Simulation summary

crystal & case & functional & remark & nearest Si neighbor distance of the W solute [Å] & nearest Ti neighbor distance of the W solute [Å] & Bader charge of the W solute [e] & Voronoi volume of the W solute [Å³] \\
\hline
Ti→W substitution at the coincident-site-lattice interface of C54 TiSi$_{2}$(001) and Ru(0001) & most stable site, one solute atom per 0.79 nm², matched at 1:3 surface cells, rotated by 29.9°, Ru strained by 2% and 1.4%, with a the shortest axis and c the longest & r2SCAN & an idealized interface, with no sites tried inside the Ru & 2.57 & 3.08 & 0.14 & 14.2 \\